Simulation summary

Calculations on CrFe3Si4 (space group Im-3m) with r2SCAN yield a calculated density of 6.57 g/cc, an energy relative to the most stable decomposition products of 99 meV/atom, a cohesive energy per atom of 4.69 eV atom⁻¹ and a DOS at the Fermi level of 0.44 per eV per atom.